First-principles data

Cs$_{2}$TaBr$_{2}$I$_{4}$ [C2/m, #12], barium-on-cesium substitution, 1 of 8 replaced by SevenNet-0 (machine-learned potential) => ΔE$_{sub}$ -0.73 eV
Zr$_{2}$N$_{2}$Te (11-20) surface [P6$_{3}$/mmc, #194], d$_{slab}$ = 7.3 Å by PBEsol => calculated smallest direct gap 0.627 eV